Calculated properties

Within PBEsol, Ta4NbVC3 in P3m1 is found to have an elastic constant C44 of 107.7 GPa, a Poisson's ratio (Hill average) of 0.279, a longitudinal speed of sound in a polycrystal of 5.851 km/s, a transverse speed of sound in a polycrystal of 3.241 km/s and an elastic Debye temperature of 455.0 K.

Within SG4, MgAuCuGa in F-43m is found to have an elastic constant C44 of 52.78 GPa and a Poisson's ratio (Hill average) of 0.415.

Within PET-OMat-S (machine-learned potential), MgPt2Ga in I4/mmm is found to have an elastic constant C44 of 65.36 GPa, a Poisson's ratio (Hill average) of 0.335, a longitudinal speed of sound in a polycrystal of 4.127 km/s, a transverse speed of sound in a polycrystal of 2.054 km/s and an elastic Debye temperature of 275.9 K.

Sn8S3SeTe4 in R-3m was studied in PET-OMat-S (machine-learned potential), where its elastic constant C44 equals 38.41 GPa, its Poisson's ratio (Hill average) equals 0.297, its longitudinal speed of sound in a polycrystal equals 3.561 km/s, its transverse speed of sound in a polycrystal equals 1.912 km/s and its elastic Debye temperature equals 206.6 K.

CoRh7 in Fm-3m was studied in HISS (remark: not the ground state), where its elastic constant C44 equals 187.4 GPa, its largest spin moment on one atom equals 2.586 μB, its Poisson's ratio (Hill average) equals 0.261, its longitudinal speed of sound in a polycrystal equals 6.207 km/s, its transverse speed of sound in a polycrystal equals 3.528 km/s and its elastic Debye temperature equals 491.8 K.

Within MACE-MPA-0 (machine-learned potential), Ba3MgO4 in R-3c is found to have an elastic constant C44 of 32.73 GPa, a highest zone-centre vibration of the computed cell of 613.1 cm⁻¹, a Poisson's ratio (Hill average) of 0.299, a longitudinal speed of sound in a polycrystal of 4.500 km/s, a transverse speed of sound in a polycrystal of 2.409 km/s and an elastic Debye temperature of 296.9 K.

KAgZrF6 in P312 was studied in PET-MAD-S 1.6 (machine-learned potential), where its elastic constant C44 equals 12.39 GPa, its Poisson's ratio (Hill average) equals 0.347, its longitudinal speed of sound in a polycrystal equals 3.093 km/s, its transverse speed of sound in a polycrystal equals 1.496 km/s and its elastic Debye temperature equals 189.5 K.

Within PET-OMat-S (machine-learned potential), NbPd2Cu in P4/mmm (remark: doubtful: the cell is unstable against strain in DFT) is found to have an elastic constant C44 of 6.50 GPa, a Poisson's ratio (Hill average) of 0.445, a longitudinal speed of sound in a polycrystal of 4.153 km/s, a transverse speed of sound in a polycrystal of 1.310 km/s and an elastic Debye temperature of 179.1 K.

Zr3ZnPtNiAl3 in P-6 was studied in MACE-MPA-0 (machine-learned potential), where its elastic constant C44 equals 77.19 GPa, its Poisson's ratio (Hill average) equals 0.318, its longitudinal speed of sound in a polycrystal equals 5.185 km/s, its transverse speed of sound in a polycrystal equals 2.677 km/s and its elastic Debye temperature equals 346.0 K.

YTiF6 in Fm-3m was studied in PBEsol, where its elastic constant C44 equals 11.91 GPa, its largest spin moment on one atom equals 0.750 μB and its Poisson's ratio (Hill average) equals 0.331.

ScInN2 in P3m1 was studied in PET-OMat-S (machine-learned potential), where its elastic constant C44 equals 48.79 GPa, its Poisson's ratio (Hill average) equals 0.327, its longitudinal speed of sound in a polycrystal equals 6.179 km/s, its transverse speed of sound in a polycrystal equals 3.134 km/s and its elastic Debye temperature equals 421.5 K.

Within PBEsol, In7PAs6 in R3m is found to have an elastic constant C44 of 23.69 GPa, a Poisson's ratio (Hill average) of 0.296, a Vickers hardness (empirical estimate) of 4.064 GPa, a longitudinal speed of sound in a polycrystal of 4.115 km/s, a transverse speed of sound in a polycrystal of 2.216 km/s and an elastic Debye temperature of 243.2 K.